First-principles data

PdCoFe<sub>2</sub> (space group Pmmm) / MACE-MPA-0 (machine-learned potential) / modulus of rigidity (Hill average): 48.23 GPa / Hill-averaged Young's modulus: 132.3 GPa
β-GaSe / PBE+D3(BJ) / modulus of rigidity (Hill average): 19.26 GPa / Hill-averaged Young's modulus: 47.91 GPa / structural energy difference relative to the P-6m2 form: 0.70 meV/atom